When InGa3Te3Se (P3m1) ((0001) biaxial strain, ε = -0.75%) is calculated with HSE06+D3, the calculated minimum vertical band gap is 1.457 eV, the strain energy is 1.141 meV/atom and the average in-plane stress (tensile positive) is -0.720 GPa.
When smithsonite (zinc carbonate) (R-3c) ((11-20) biaxial strain, ε = -2%) is calculated with DFT (LDA), the calculated minimum vertical band gap is 4.608 eV.
When hexagonal diamond silicon (P63/mmc) (applied [1-100]–[0001] shear of +4.5%) is calculated with hybrid DFT (HSE06), the calculated minimum vertical band gap is 1.594 eV, the strain energy is 6.837 meV/atom and the stress in shear is 2.419 GPa. In the lab, unstrained Si (diamond, Fd-3m) shows a smallest direct gap of 3.4 eV (approximate).
When Ca3CdO4 (Pmmm) ((001) biaxial strain, ε = -1%) is calculated with hybrid DFT (HSE06), the calculated minimum vertical band gap is 4.283 eV.
When BaCdO2 (Pnma) is calculated with DFT (LDA), the calculated minimum vertical band gap is 0.980 eV.
When CsLiMgTe2 (I-4m2) is calculated with GW (G0W0 from HSE06), the calculated minimum vertical band gap is 4.203 eV.
We ran hybrid DFT (HSE06) on Ruddlesden-Popper Ba2ZrO4 (I4/mmm) (at 9 GPa) and found that its calculated minimum vertical band gap is 4.830 eV.
When Tl2LiIrCl6 (I4/m) is calculated with DFT (PBEsol), the calculated minimum vertical band gap is 1.487 eV.
We ran hybrid DFT (HSE06) on AuInGeO4 (I-4) (fixed AgInGeO4 cell) (remark: doubtful) and found that its calculated minimum vertical band gap is 1.457 eV.
When InAl2BP4 (P3m1) is calculated with hybrid DFT (HSE06), the calculated minimum vertical band gap is 0.876 eV.
We ran DFT (r2SCAN) on GaAl6BN8 (F-43m) (at a pressure of 4.5 GPa) and found that its calculated minimum vertical band gap is 3.830 eV.
We ran DFT (r2SCAN) on GeSn2Te3 (P-3m1) (remark: doubtful: the gap is so narrow that the bands may be crossed or inverted) and found that its calculated minimum vertical band gap is 0.187 eV.
When MgCd5Te6 (R3) is calculated with HISS+SOC, the calculated minimum vertical band gap is 1.844 eV.
When KNa2Au3SbP (R3m) (+1.6% biaxial strain in the (0001) plane) is calculated with hybrid DFT (HSE06), the calculated minimum vertical band gap is 1.038 eV, the strain energy is 1.774 meV/atom and the average in-plane stress (tensile positive) is 0.667 GPa.
When RaCaSe2 (R-3m) is calculated with WC, the calculated minimum vertical band gap is 2.311 eV.
When Cd3Zn5S5Se3 (P3m1) (fixed Mg3Zn5S5Se3 cell) is calculated with r2SCAN0, the calculated minimum vertical band gap is 3.301 eV.